La2Sc2Ge2N (I4/mmm)
functional: DFT-r2SCAN
a-axis length: 4.401 angstrom
lattice parameter c: 16.01 angstrom
calculated density: 5.644 g/cm^3
mean nearest-neighbour distance: 2.555 angstrom
minimum interatomic distance: 2.201 angstrom

Sb2STe2 (R3m), under +1.2% of biaxial strain in the (0001) plane
functional: rev-vdW-DF2
a-axis length: 4.234 angstrom
lattice parameter c: 28.71 angstrom